{"compound": "oxygen interstitial (O_i) in a-In-Ga-Zn-O with In:Ga:Zn = 4:1:1", "system": "at a site where it sits at charge 0 as a peroxide ion, one O bonded to In at 2.15 and 2.37 Å, the other O to In at 2.15, 2.28 and 2.38 Å, EF at the CBM, referenced to ½O2", "method": "HISS", "remark": "a learned potential made the glass; not checked against measurements, and a related check on crystals missed; a single hole may be bound too weakly; one site in one model; includes a lasting rearrangement of the glass", "energy of formation for charge state -1 [eV]": -0.18}